- hydroxylated α-Al₂O₃ (0001) facet with bridge-bonded OH at a surface concentration of 15.3/nm², C atom (in a molecule with no bond to the surface; bonded to 2 H and 2 C; one of 2 alike) of intact adsorbed BuPO3H2, θ = 0.73 nm⁻²: r2SCAN ΔSCF on r2SCAN+rVV10 geometries (remark: its lab check passed, but had no case like this) C 1s BE (vs. E_vac of the adsorbate-free surface, one-point calibration to experiment) 289.78 eV
- α-cristobalite SiO₂(101) slab with single (Q3) silanols at a coverage of 4.9 nm⁻², C atom (in C7H9O3Ru; bonded to 3 C and Ru) of the adsorbed product of the step O-Ru(EtCp)* + O3 → O-Ru(EtCpO3)* (earlier: Ru(EtCp)(dmpd) binds at O-H and loses dmpd as Hdmpd; dmpd = 2,4-dimethylpentadienyl), θ = 0.61 nm⁻²: HSE06 ΔSCF on r2SCAN+rVV10 geometries (remark: its lab check passed, but had no case like this; the product may have lower forms) C 1s BE (vs. E_vac of the adsorbate-free surface, one-point calibration to experiment) 290.32 eV
- clean (001) face of HfO₂ in the monoclinic phase, C atom (in C6H15O3Si; bonded to 3 H and C; one of 3 alike) of reacted Si(OEt)4 (split into C6H15O3Si (on Hf and O) and C2H5O (on Hf)), θ = 0.95 nm⁻²: HSE06 ΔSCF on r2SCAN+rVV10 geometries (remark: its lab check passed, but had no case like this; the surface is metastable, as it has a lower form; other products may be lower) C 1s BE (vs. E_vac of the adsorbate-free surface, one-point calibration to experiment) 291.11 eV
- (-111)-oriented monoclinic ZrO₂ after surface hydroxylation (4.5 × 10¹⁴ OH/cm² in bridging sites), C atom (bonded to 3 H and C) of intact adsorbed HexSH, θ = 0.75 nm⁻²: PBEsol ΔSCF on r2SCAN+rVV10 geometries (remark: its lab check passed, but had no case like this; at best metastable, as a reacted form is lower) C 1s BE (vs. E_vac of the adsorbate-free surface, one-point calibration to experiment) 289.47 eV